Computed values

1. amorphous InGaZnO4, O atom (bonded to 2 In, 1 Ga and 1 Zn; to 3 In and 1 Ga without the defect; 2.31 Å from the defect) at an O vacancy (charge +2; the missing O was bonded to 1 In and 3 Zn; nearest metals Zn at 2.0 Å, In at 2.2 Å, Zn at 2.4 Å, Zn at 2.7 Å and Zn at 3.3 Å): LAK on r²SCAN geometries (remark: such values missed their lab check; a learned potential made the glass; includes a lasting rearrangement of the glass) C_Q (e²qQ/h) of ¹⁷O -2.76 MHz